Calculated properties

compound; space group; system; functional; remark; defect formation energy [eV]
Hf₆BGe₂; P31m, No. 157; Vac_Hf[0] (11-fold site), 27-atom simulation cell, with respect to the elemental phases; r²SCAN+SOC; doubtful: it includes the strain energy of another functional's geometry; 3.75